Computed values

Compound	Space group	Method	Remark	Result
tetragonal VRh3Zn2	P4/mmm, #123	r2SCAN meta-GGA	metallic, and in good metals electrons carry most of the heat	bulk over shear modulus 2.50; longitudinal sound speed 5.64 km/s; transverse sound speed 2.88 km/s; mean sound speed 3.22 km/s; Debye temperature 404 K; minimum lattice thermal conductivity 1.1 W/(m K)
L21 Ru2VGe	-	r2SCAN meta-GGA	-	absorption of a small sphere in water (400 to 700 nm) 5.3 μm²/μm³; absorption of a small sphere in water (700 to 1350 nm) 1.5 μm²/μm³
InS	Pnnm	r2SCAN meta-GGA	-	elastic constant (C11) 20.5 GPa; elastic constant (C12) 26.5 GPa; elastic constant (C13) 15.9 GPa; elastic constant (C22) 112 GPa; elastic constant (C23) 11.0 GPa; elastic constant (C33) 77.1 GPa
rhombohedral Pu2SeF4	R-3m, #166	r²SCAN shifted to the HSE06 gap	-	refractive index at 589 nm (across c) 2.17; refractive index at 589 nm (along c) 2.19
tetragonal LaAuIn2	I4/mmm, #139	r2SCAN meta-GGA	-	unscreened plasma energy of free electrons 4.42 eV; least unscreened plasma energy over polarisations 3.77 eV; lowest plasmon 11.65 eV; plasmonic quality −ε1/ε2 at 633 nm 1.1; sunlight absorbed by an opaque piece 28 %; daylight through a 10 nm film 31 %
rhombohedral Sc3NbAl8	R3m, #160	r2SCAN meta-GGA	-	reflectance (450 nm) 56 %; reflectance (550 nm) 59 %; reflectance (633 nm) 60 %; reflectance (650 nm) 60 %
monoclinic V3(P2S6)2	C2, #5	r²SCAN+rVV10	-	energy of formation -0.66 eV per atom
hexagonal LaNi4Ga6	P-6m2, #187	r2SCAN meta-GGA	-	unscreened plasma energy of free electrons 4.64 eV; least unscreened plasma energy over polarisations 3.68 eV; lowest plasmon 14.37 eV; plasmonic quality −ε1/ε2 at 633 nm 0.51; sunlight absorbed by an opaque piece 37 %; daylight through a 10 nm film 29 %